First-principles data

[DFT-HSE06] ordered Ba0.5Ca0.5Y2 in P4/mmm, #123 (remark: without LO-TO splitting): ω_max(Γ) = 160 cm⁻¹
[PET-OMat-S (machine-learned potential)] CuCNSe in P6_3mc, #186: elastic modulus C44 = 9.61 GPa, Poisson's ratio (Voigt–Reuss–Hill average) = 0.335, longitudinal wave velocity of the polycrystalline aggregate = 4.208 km s⁻¹, polycrystalline transverse sound velocity = 2.098 km s⁻¹, elastic Debye temperature θD = 257.3 K
[PET-OMAD-S (machine-learned potential)] BiAlS3 in P21/m: E_f = -0.7 eV atom⁻¹
[DFT-PBEsol] V2GeC in P63/mmc: V/N = 12 Å^3/atom
[DFT-PBEsol] ordered Sc0.6Ga0.2In0.2N in Imm2, #44 (remark: doubtful: the cell and its end members may not have kept one structure): ΔH_mix relative to Sc4InN5 (Immm) and Ga4InN5 (Immm) = 29.12 meV atom⁻¹
[DFT-r2SCAN] ordered W0.5Mo0.5Pt2 in P4/mmm, #123, +0.8% [001] uniaxial strain: calculated bandgap energy = 0.0 eV
[DFT-HSE06] ScAlGa in Cmcm, #63: elastic Debye temperature θD = 447.4 K
[HISS] AuSn2 in R-3m, +2.25% shear strain between [11-20] and [0001] (remark: doubtful: it relaxed to a cell whose proportions differ from the given one's by over 8%): density of states within about 0.2 eV of the Fermi energy = 0.443 states/eV per atom, average Fermi velocity = 10.61 10⁵ m/s, strain energy = 1.527 meV atom⁻¹, shear component of the stress tensor = 0.517 GPa
[rVV10] 1T-NbSe2 in P-3m1, #164, [11-20], [0001] shear strain component = +3.6% (remark: without LO-TO splitting): ω_max(Γ) = 289 cm⁻¹
[MACE-MPA-0 (machine-learned potential)] TiPdIn in Cmcm, #63: E_f = -0.4 eV atom⁻¹
[DFT-HSE06] Ga2Al3BN2As4 in Cm: calculated bandgap energy = 0.0 eV
[AM05] VMn2Zn in P4/mmm, #123 (remark: doubtful): magnetization M = 0.8 Bohr magnetons per atom